DFT results

cyclic adsorbate cyclo[CH(O)CH2CH2CHCHCH2CH2CH] on a Rh(211) slab by r²SCAN+rVV10//rev-vdW-DF2 (remark: the same calculation in rev-vdW-DF2 missed its lab check; the slab's lower magnetic state isn't used) => formation energy taking H2O(g), CH4(g) and H2(g) as reference states 6.90 eV
CHCHCHCHC(C)O/Ir(211) by rev-vdW-DF2 (remark: this method missed its lab check) => formation energy taking CH4(g), H2O(g) and H2(g) as reference states 5.35 eV